Calculated properties

At the DFT (r2SCAN) level, Zr2TaSiC4 (space group P3m1) shows a cell length a of 3.406 Å, a unit-cell parameter c of 11.39 Å, a volumetric mass density of 6.378 g/cm^3, an average distance from each atom to its closest neighbor of 2.040 Å and a closest atom–atom distance of 1.969 Å.
At the r2SCAN+rVV10 level, sodium gold cobalt oxide (NaAuCo2O4) (space group C2/m, no. 12) (remark: doubtful: it includes the strain energy of another functional's geometry) shows an enthalpy of formation of -1.19 eV per atom.
At the DFT (r2SCAN) level, zinc-site bismuth in copper zinc tin sulfide (Cu2ZnSnS4) (space group I-4, no. 82) (1 of 4 replaced) shows an energy of substitution of 3.09 eV.
According to r2SCAN+SOC, a (100) slab of niobium sulfide (Nb2S) (space group C2/m, no. 12) (20.4 Å thick) has a density of states N(E) averaged over approximately EF ± 0.2 eV of 0.531 states/eV per atom.
According to DFT (LDA), a sheet of BiSb3SeTe5 (space group Cm) (1 layer) has a theoretical minimum direct band gap of 0.931 eV.
At the DFT (PBEsol) level, ruthenium cobalt silicide (RuCo4Si5) (space group Cmmm, no. 65) shows a magnetic moment of 0.17 μB/atom.
According to HSE12s, palladium-site cadmium in Sc-Pd-Ni-Cu compound Sc4PdNi2Cu (space group R-3m, no. 166) (1 of 4 replaced) has a density of states N(E) averaged over approximately EF ± 0.4 eV of 0.536 states/eV per atom.
At the r2SCAN+rVV10 level, a (110) slab of magnesium chromium oxide (Mg2Cr2O7) (space group C2/m, no. 12) (9.9 Å thick) shows an E_vac − E_CBM of 4.61 eV.
At the DFT (PBEsol) level, Bi substituting for Se in BaYAgSSe2 (space group Cmcm) (1 in 12) (remark: doubtful) shows a cell spin magnetic moment of 0.247 μ_B and a highest spin magnetic moment among all atomic sites of 0.060 μ_B.
According to hybrid DFT (HSE06), O7Si2TiY (space group C2, no. 5) has a theoretical energy gap between occupied and unoccupied states of 3.270 eV and a highest spin magnetic moment among all atomic sites of 0.774 μ_B.
At the MS-PBEl level, a neutral tantalum vacancy (next to 2 As and 4 P) in As3Nb4P3Ta2 (space group Cm, no. 8) (supercell of 36 atoms) shows a density of states N(E) averaged over approximately EF ± 0.4 eV of 0.388 states/eV per atom.
At the TM level, silicon-site bismuth in Ge2SiTi5 (space group Fmmm, no. 69) (1 of 4 replaced) (remark: doubtful: it includes the strain energy of another functional's geometry) shows an energy of substitution of 1.08 eV.
At the DFT (LDA) level, selenium-site bismuth (next to 2 Mo and 1 Zr) in a sheet of zirconium molybdenum selenide (ZrMoSe4) (1 of 24 replaced) (remark: doubtful: a missing or small moment may come from starting with too little spin, or none) shows a theoretical energy gap between occupied and unoccupied states of 0.000 eV.
At the PET-OMat-S (machine-learned potential) level, a (100) slab of Ta-Pt-Ni compound TaPt2Ni (space group Pmmn, no. 59) (8.8 Å thick) shows a surface formation energy of 2.03 J/m^2.
According to rev-vdW-DF2, a (10-10) slab of Mg-Zn-In compound Mg6ZnIn2 (space group P-62m, no. 189) (21.0 Å thick) (remark: doubtful: it includes the strain energy of another functional's geometry) has a surface formation energy of 0.71 J/m^2.
According to PET-OMAD-S (machine-learned potential), magnesium lead tin telluride (Mg2PbSnTe4) (space group P2/m, no. 10) has an isotropic shear modulus μ (Hill approximation) of 23.67 GPa, a Young's modulus (Voigt–Reuss–Hill average) of 60.47 GPa, a Voigt-Reuss-Hill Poisson ratio ν_VRH of 0.277, a polycrystalline P-wave velocity of 3.482 km s⁻¹, a transverse elastic wave velocity in the polycrystal of 1.933 km s⁻¹ and a Debye temperature from elastic constants of 208.6 K.
According to hybrid DFT (HSE06), the (11-20) surface of ilmenite-type ZnSiO3 (space group R-3) (9.5 Å film) has a theoretical minimum direct band gap of 4.761 eV.
At the hybrid DFT (HSE06) level, a (100) slab of AsHfP (space group P4/nmm, no. 129) (10.7 Å thick) (remark: doubtful: it includes the strain energy of another functional's geometry) shows a surface formation energy of 1.48 J/m^2.
According to TPSS, a (100) slab of ordered Si0.5Ge0.5 (space group C2, no. 5) (film thickness: 3.5 Å, termination: H) has an ionization potential of 5.97 eV.
According to TM, PtIn2 (space group Fm-3m) has a density of states N(E) averaged over approximately EF ± 0.4 eV of 0.389 states/eV per atom.
At the DFT (PBEsol) level, a neutral palladium vacancy (next to 2 Ni and 10 Pd) in Pd-Ni compound Pd7Ni (space group Fm-3m, no. 225) (supercell of 32 atoms) shows a density of states N(E) averaged over approximately EF ± 0.4 eV of 1.573 states/eV per atom, a spin polarization around the Fermi energy of -30.00 % and a highest spin magnetic moment among all atomic sites of 0.999 μ_B.
At the DFT (r2SCAN) level, tellurium-site bismuth (site 4 of 4) in ordered Cd0.375Zn0.625S0.5Te0.5 (space group P3m1, no. 156) (1 of 12 replaced) shows a cell length a of 4.158 Å, a unit-cell parameter c of 27.98 Å, a ⟨d⟩ from the doped site to its 4 NNs of 2.749 Å and a change in cell volume per atom of 0.024 %.
At the hybrid DFT (HSE06) level, aluminum-site germanium in lead aluminum tantalum oxide (Pb2AlTaO6) (space group R-3, no. 148) (1 of 4 replaced) shows a theoretical largest energy gap near the Fermi level of 3.705 eV and a theoretical energy gap between occupied and unoccupied states of 0.000 eV.
According to r2SCAN-L, antimony-site germanium (9-fold site) in barium palladium antimonide (BaPd6Sb4) (space group P-6m2, no. 187) (1 of 12 replaced) (remark: doubtful: it includes the strain energy of another functional's geometry) has an energy of substitution of 0.15 eV.